- BaZn2P2 in I4/mmm, (100) surface, 4.0 Å film: GGA-PBEsol CBM depth below vacuum 2.26 eV
- Al2TeSe, sheet: r²SCAN (remark: doubtful) CBM depth below vacuum 3.55 eV
- monoclinic yttrium niobate (010), 16.4 Å film: HSE06@PBE CBM depth below vacuum 3.00 eV
- AgTeTl (010) in Pnma, orthorhombic, 9.7 Å film: r²SCAN CBM depth below vacuum 3.42 eV